Simulation summary

Cd2Hg2STe3 (space group Pm) by DFT-PBEsol => lowest zone-centre optic mode frequency (negative when imaginary) 21.35 cm^-1
Ru2PtNi (space group P3m1) by PET-OMat-S (machine-learned potential) => lowest zone-centre optic mode frequency (negative when imaginary) 71.53 cm^-1
SnO2 (space group P6222) by DFT-r2SCAN => lowest zone-centre optic mode frequency (negative when imaginary) -90.42 cm^-1, orientationally averaged electronic relative permittivity ε_r,∞ 2.767, mean long-wavelength refractive index 1.663, Δn (n_e − n_o) 0.017; vs lab value: SnO2 (cassiterite (rutile), P42/mnm): size of the birefringence = 0.097 (at 589 nm); SnO2 (rutile, P42/mnm): electronic permittivity = 4, refractive index = 2 (approximate)
hcp Zn, +2.25% equibiaxial strain in (11-20) by vdW-DF => lowest zone-centre optic mode frequency (negative when imaginary) 54.46 cm^-1
ordered RuGe0.5Si0.5 (space group P2_1/m) by MACE-MPA-0 (machine-learned potential) => lowest zone-centre optic mode frequency (negative when imaginary) 110.2 cm^-1
Li3As (space group I4/mmm), constrained to the Li3Sb lattice by PET-OMAD-S (machine-learned potential) => lowest zone-centre optic mode frequency (negative when imaginary) 97.80 cm^-1
ordered CsSn0.5Ge0.5Cl3 (space group Pm) by SevenNet-0 (machine-learned potential) => lowest zone-centre optic mode frequency (negative when imaginary) 12.78 cm^-1
ordered CdS0.25Se0.25Te0.5 (space group Pm) by Stillinger-Weber (force field) => lowest zone-centre optic mode frequency (negative when imaginary) 58.25 cm^-1
Hf4TiWSi2O16 (space group P-4m2) by PET-OMat-S (machine-learned potential) => lowest zone-centre optic mode frequency (negative when imaginary) 30.38 cm^-1
NiCdO4 (space group Imma) by DFT (LDA) => lowest zone-centre optic mode frequency (negative when imaginary) -35.95 cm^-1
HfNb3Ge4 (space group Pmmn) by MACE-MPA-0 (machine-learned potential) => lowest zone-centre optic mode frequency (negative when imaginary) -53.64 cm^-1
In2GaAs3 (space group Imm2), constrained to the In2GaSb3 lattice by DFT-r2SCAN => lowest zone-centre optic mode frequency (negative when imaginary) 60.20 cm^-1
NaAuTe (space group Cmcm), constrained to the AgAuTe lattice by DFT-PBEsol => lowest zone-centre optic mode frequency (negative when imaginary) -39.10 cm^-1
trigonal Te (space group P3_121), uniaxially strained by +1.5% along [11-20], zero transverse strain by PBE+D3(BJ) => lowest zone-centre optic mode frequency (negative when imaginary) 77.77 cm^-1
wurtzite GaAs (space group P63mc), +1% biaxial strain in the (10-10) plane by PBEsol+D3 => lowest zone-centre optic mode frequency (negative when imaginary) 53.62 cm^-1
KYTi2O6 (space group Amm2) by SevenNet-l3i5 (machine-learned potential) => lowest zone-centre optic mode frequency (negative when imaginary) -89.30 cm^-1
ordered Sn0.25Si0.75O2 (space group C2) by SevenNet-0 (machine-learned potential) => lowest zone-centre optic mode frequency (negative when imaginary) 67.29 cm^-1
2H-WSe2, -3.6% equibiaxial strain in (0001) by DFT (LDA) => lowest zone-centre optic mode frequency (negative when imaginary) 27.07 cm^-1
ordered Hf0.5Ti0.5B2 (space group P6/mmm), under uniaxial strain of +2.4% in the [0001] direction by DFT-PBEsol => lowest zone-centre optic mode frequency (negative when imaginary) 218.2 cm^-1
2H-WS2 by GFN1-xTB (tight binding) (remark: doubtful: it relaxed to a cell whose proportions differ from the given one's by over 8%) => lowest zone-centre optic mode frequency (negative when imaginary) 23.66 cm^-1
ordered In0.5Al0.5P0.5Sb0.5 (space group Pmm2), under uniaxial strain of -2% in the [001] direction by DFT-PBEsol => lowest zone-centre optic mode frequency (negative when imaginary) 60.96 cm^-1
antifluorite Li2Te, under uniaxial strain of +2.25% in the [001] direction by rSCAN => lowest zone-centre optic mode frequency (negative when imaginary) 241.4 cm^-1
Lu2ScAlO6 (space group P4/mmm) by SevenNet-0 (machine-learned potential) => lowest zone-centre optic mode frequency (negative when imaginary) -262.1 cm^-1
CsLaTe2 (space group R-3m) by DFT-PBEsol => lowest zone-centre optic mode frequency (negative when imaginary) 51.43 cm^-1
HfZr2S3Se3 (space group P3m1) by PET-MAD-S 1.6+D3(BJ) (machine-learned potential) => lowest zone-centre optic mode frequency (negative when imaginary) 19.94 cm^-1
HfZr2SnO8 (space group Amm2) by MACE-MPA-0 (machine-learned potential) => lowest zone-centre optic mode frequency (negative when imaginary) -55.81 cm^-1
AgScO2 (space group P4/mmm) by PBE+D3(BJ) => lowest zone-centre optic mode frequency (negative when imaginary) -306.9 cm^-1
ordered ZnS0.5Te0.5 (space group P-4m2) by DFT-PBE => lowest zone-centre optic mode frequency (negative when imaginary) 66.23 cm^-1
Mg2Pb (space group Fm-3m), under uniaxial strain of +2% in the [110] direction by EAM (force field) => lowest zone-centre optic mode frequency (negative when imaginary) 154.8 cm^-1
Se (space group P3_121), +3% equibiaxial strain in (0001) by PBE+D3(BJ) => lowest zone-centre optic mode frequency (negative when imaginary) 118.1 cm^-1
MoW2N3 (space group I4/mmm) by DFT-PBE => lowest zone-centre optic mode frequency (negative when imaginary) -101.7 cm^-1
PbSnSSe (space group R3m) by PET-OMAD-S (machine-learned potential) => lowest zone-centre optic mode frequency (negative when imaginary) 39.72 cm^-1